Calculated properties

r2SCAN gives the recoil ejection of Si2Br5 from the surface of Br-modified Si(100) (13.5 Br atoms/nm² added to the clean p(2×2) buckled-dimer surface) (whole Si₂Br₅ group kicked along the outward surface normal, 1 Si–Si bond to the surface, group's Si atom 3.48 Å below the topmost atom, 1.18 nm² cell, 0 K) (remark: Bader's method divides the host's own bonds unreliably) a Bader charge of the kicked Si (before the kick) of 1.26 e and a mean Bader charge of the Si bonded to it (before the kick) of 0.62 e.